Computed values

Hg₄S₃Te (space group Cm)
functional: Stillinger-Weber (force field)
remark: without LO-TO splitting
top optical phonon: 340 cm-1

Tl₂Ga₂S₃Te (space group P3m1), at 1 GPa
functional: DFT-LDA
remark: without LO-TO splitting
top optical phonon: 281 cm-1

Mg₂VO₃ (space group C2/m)
functional: HSE12
mean electron mass: 0.38 m_e

GdNbO₄ (gadolinium orthoniobate) (space group P2/c)
functional: HSE06 hybrid DFT
volume: 12.6 Å³/atom

MoCo₃Al₂ (space group P4/mmm)
functional: SevenNet-l3i5 (machine-learned potential)
highest zone-centre vibration of the computed cell: 375.5 cm⁻¹

LiYSSe (space group R3m)
functional: PET-OMat-S (machine-learned potential)
energy of formation: -1.79 eV/atom

ScInN₂ (space group Pmma)
functional: DSH
theoretical band gap: 2.07 eV

Sc₂SiGeTe₆ (space group R3)
functional: MACE-MPA-0+D3(BJ) (machine-learned potential)
remark: without LO-TO splitting
top optical phonon: 386 cm-1

Cd₄SbAsI₂ (space group I4̄)
functional: r2SCAN meta-GGA
volume: 36.0 Å³/atom

ZnSiN₂ (zinc silicon nitride) (space group I4̄2d), -1% biaxial strain in the (110) plane
functional: HISS
theoretical band gap: 5.27 eV

Be4SeTe3 (space group P-4m2), at 4 GPa
functional: DFT-LDA
lowest optical phonon at the zone centre (negative if imaginary): 77.96 cm⁻¹

Be₂Hg₄TeSe₅ (space group Cm), -4.5% biaxial strain in the (001) plane, other dimensions held
functional: PET-OMAD-S+D3(BJ) (machine-learned potential)
remark: without LO-TO splitting
top optical phonon: 596 cm-1